DFT results

Formula	Symmetry	System	Functional	Remark	Overall reaction energy per atom removed [eV]
ZnCl$_2$ in its bulk form	Pna21	etch reaction ZnCl2(s) + Hacac(g) → ZnCl(acac)(g) + HCl(g)	HSE06-D3(BJ)//r2SCAN+rVV10	only r2SCAN+rVV10 has a lab check's verdict	1.75
NiCl$_2$ in its bulk form	R-3m	etch reaction NiCl2(s) + en(g) → NiCl2(en)(g) (en = ethylenediamine)	HSE06-D3(BJ)//r2SCAN+rVV10	only r2SCAN+rVV10 has a lab check's verdict	0.25
HfF$_4$ (100)	-	reaction Hf* + 4 F* + pyridine(g) → Hf vacancy + HfF4(py)(g) (py = pyridine) at a top Hf atom (originally bonded to 6 F), lateral cell area of 1.52 nm²	r2SCAN+rVV10	not checked against measurements	2.45
a-Al$_2$O$_3$ surface, F surface density 7.2 nm⁻²	-	reaction Al* + 3 F* + HCOOH(g) → Al vacancy + AlF2(HCOO)(g) + HF(g) at a top Al atom (originally bonded to 2 O and 2 F), lateral cell area of 1.11 nm²	HSE06-D3(BJ)//r2SCAN+rVV10	r2SCAN+rVV10 missed its lab check on which materials etch; one patch of a glass that a learned potential made; the surface is metastable, as it has a lower form	2.87